| Compound | Space group | Method | Remark | Result |
|---|---|---|---|---|
| Sc2PdSi2 | C2/m | r²SCAN | - | elastic stiffness constant C46 6.7 GPa |
| PbU2S5 | P21/c | r²SCAN | - | elastic stiffness constant C44 27.8 GPa; elastic stiffness constant C55 33.5 GPa; elastic stiffness constant C66 32.6 GPa; elastic stiffness constant C15 4.9 GPa; elastic stiffness constant C25 0.6 GPa; elastic stiffness constant C35 -0.6 GPa |
| Mn4Fe3Ga2 | P-1 | r²SCAN | - | elastic stiffness constant C24 -7.5 GPa; elastic stiffness constant C25 17.8 GPa; elastic stiffness constant C26 5.4 GPa; elastic stiffness constant C34 -32.5 GPa; elastic stiffness constant C35 -22.2 GPa; elastic stiffness constant C36 -12.2 GPa |
| SnGe4O9 | C2 | r²SCAN | elastically unstable | elastic stiffness constant C44 54.2 GPa; elastic stiffness constant C55 64.5 GPa; elastic stiffness constant C66 1.1 GPa; elastic stiffness constant C15 -7.2 GPa; elastic stiffness constant C25 -15.6 GPa; elastic stiffness constant C35 -3.5 GPa |
| Mg2InVO6 | R3 | r²SCAN | - | elastic stiffness constant C15 -7.2 GPa |
| Sr3Co2NbO9 | C2 | r²SCAN+U | - | elastic stiffness constant C44 57.0 GPa; elastic stiffness constant C55 81.0 GPa; elastic stiffness constant C66 58.8 GPa; elastic stiffness constant C15 14.1 GPa; elastic stiffness constant C25 8.4 GPa; elastic stiffness constant C35 5.5 GPa |
| CaAlF6 | Fm-3m | r²SCAN | - | elastic stiffness constant C11 146 GPa; elastic stiffness constant C12 20.3 GPa; elastic stiffness constant C44 5.7 GPa |
| Zr2IrCu | Pmc21 | r²SCAN | - | elastic stiffness constant C11 221 GPa; elastic stiffness constant C12 128 GPa; elastic stiffness constant C13 134 GPa; elastic stiffness constant C22 223 GPa; elastic stiffness constant C23 138 GPa; elastic stiffness constant C33 163 GPa |
| ordered Sr0.5Ca0.5O | P4/mmm | r²SCAN | - | elastic stiffness constant C11 192 GPa; elastic stiffness constant C12 64.2 GPa; elastic stiffness constant C13 53.4 GPa; elastic stiffness constant C33 204 GPa; elastic stiffness constant C44 64.7 GPa; elastic stiffness constant C66 74.3 GPa |
| HfCrZn4 | F-43m | r²SCAN | - | elastic stiffness constant C11 212 GPa; elastic stiffness constant C12 65.4 GPa; elastic stiffness constant C44 52.3 GPa |
| FeTi3Sn2(PO4)6 | P1 | r²SCAN+U | - | elastic stiffness constant C45 -0.1 GPa; elastic stiffness constant C46 3.1 GPa; elastic stiffness constant C56 3.0 GPa |
| Ta2VC2 | R-3m | r²SCAN | - | elastic stiffness constant C11 511 GPa; elastic stiffness constant C12 123 GPa; elastic stiffness constant C13 166 GPa; elastic stiffness constant C33 513 GPa; elastic stiffness constant C44 160 GPa; elastic stiffness constant C14 -26.1 GPa |
| KHo(CO3)2 | C2/c | r²SCAN | - | elastic stiffness constant C46 4.9 GPa |
| V4NiGa | Cmmm | r²SCAN | - | elastic stiffness constant C11 277 GPa; elastic stiffness constant C12 115 GPa; elastic stiffness constant C13 176 GPa; elastic stiffness constant C22 351 GPa; elastic stiffness constant C23 126 GPa; elastic stiffness constant C33 268 GPa |
| MgZr2Ta | Cmmm | r²SCAN | elastically unstable | elastic stiffness constant C11 94.3 GPa; elastic stiffness constant C12 71.6 GPa; elastic stiffness constant C13 64.2 GPa; elastic stiffness constant C22 150 GPa; elastic stiffness constant C23 39.5 GPa; elastic stiffness constant C33 158 GPa |
| NaBaP | P-62m | r²SCAN+rVV10 | - | elastic stiffness constant C11 62.8 GPa; elastic stiffness constant C12 20.9 GPa; elastic stiffness constant C13 22.8 GPa; elastic stiffness constant C33 78.7 GPa; elastic stiffness constant C44 29.3 GPa |
| Ca2IrPtAl4 | Amm2 | r²SCAN | - | elastic stiffness constant C44 34.4 GPa; elastic stiffness constant C55 36.4 GPa; elastic stiffness constant C66 75.3 GPa |
| CuGa2SeS3 | P1 | r²SCAN | - | elastic stiffness constant C44 27.4 GPa; elastic stiffness constant C55 24.5 GPa; elastic stiffness constant C66 30.9 GPa; elastic stiffness constant C14 -1.6 GPa; elastic stiffness constant C15 -2.0 GPa; elastic stiffness constant C16 3.9 GPa |
| Ba3Au2Zn2 | Immm | r²SCAN | - | elastic stiffness constant C44 11.0 GPa; elastic stiffness constant C55 8.9 GPa; elastic stiffness constant C66 8.2 GPa |
| Ti4TaMo | C2/m | r²SCAN | - | elastic stiffness constant C44 42.8 GPa; elastic stiffness constant C55 55.7 GPa; elastic stiffness constant C66 57.5 GPa; elastic stiffness constant C15 -3.6 GPa; elastic stiffness constant C25 -4.4 GPa; elastic stiffness constant C35 -8.3 GPa |
| Nb4SnGeC2 | P-6m2 | r²SCAN | - | elastic stiffness constant C11 269 GPa; elastic stiffness constant C12 111 GPa; elastic stiffness constant C13 160 GPa; elastic stiffness constant C33 270 GPa; elastic stiffness constant C44 128 GPa |
| BaSrAuAs | F-43m | r²SCAN+rVV10 | - | elastic stiffness constant C11 93.2 GPa; elastic stiffness constant C12 20.8 GPa; elastic stiffness constant C44 19.7 GPa |
| half-Heusler MgPdSb | - | r²SCAN | - | elastic stiffness constant C11 127 GPa; elastic stiffness constant C12 72.3 GPa; elastic stiffness constant C44 35.3 GPa |
| Na17Al5O16 | Cm | r²SCAN | - | elastic stiffness constant C46 -0.6 GPa |